First-principles data

crystal  space group  case  functional  remark  result  observed
InSe  I-42d  -  HSE06  -  theoretical minimum direct band gap 1.92 eV  InSe (rhombohedral, R3m): smallest direct gap 1.35 eV
ThFeCo3B  P6/mmm  -  r²SCAN  -  V/N 12.8 A^3/atom  -
Pd2PtAg  R-3m  -  r²SCAN  -  E_form -0.03 eV per atom  -
CsVI3  P63/mmc  -  r2SCAN+U+rVV10  -  magnetic moment 0.00 Bohr magnetons per atom  -
ScMn2Fe4Ga2Ge2Si2  Immm  -  r²SCAN  -  V/N 13.3 A^3/atom  -
HfCrGe  I4/mmm  treated as non-magnetic  r²SCAN  -  V/N 15.8 A^3/atom  -
MnPdF4  Cmmm  start: HSE06  DFT (HSE06)  -  bandgap of the HSE06 calculation used as input to G0W0 2.34 eV  -
RbCoMn3O8  R3m  -  r2SCAN+rVV10  -  magnetic moment 0.00 Bohr magnetons per atom  -
CaBi2Al2O7  R32  -  HSE06  -  theoretical bandgap energy 4.58 eV  -
CsIrO4  C2/c  -  DD-r2SCANH with spin-orbit coupling  -  DD-r²SCANH direct–fundamental gap difference E_g,dir − E_g 0.01 eV  -
Na2OsVO6  R3  -  r2SCAN+U  the magnetic order is undecided  magnetic moment 0.30 Bohr magnetons per atom  -
Ba2CaMg3P4  P42/mcm  -  r2SCAN+rVV10  -  ρ 3.35 g/cm3; decomposition energy (negative if stable) 104 meV per atom; cohesive energy 3.73 eV per atom  -
Cs2ScInBr6  Fm-3m  -  r2SCAN+rVV10  -  theoretical minimum direct band gap 2.24 eV  -
Co3Cr2F15  C2/c  transition: Néel  r2SCAN+U linear response, Monte Carlo  -  Néel point calculated by the linear-response method 238 K  -
GdScWO6  P21  -  r2SCAN+U  -  E_form -3.20 eV per atom  -
ZrFe2P2  I4/mmm  treated as non-magnetic  r²SCAN  -  E_form -0.79 eV per atom  -